Task: estimate the GGA-PBEsol result for Ag5H4F (space group R-3m).
Answer: elastic constant C11 118.0 GPa, elastic constant C12 104.2 GPa, elastic constant C13 90.45 GPa, elastic constant C33 168.0 GPa and elastic constant C44 12.94 GPa

Task: estimate the PET-OMAD-S (machine-learned potential) result for Y6Al2N (space group Fm-3m).
Answer: bulk modulus 63 GPa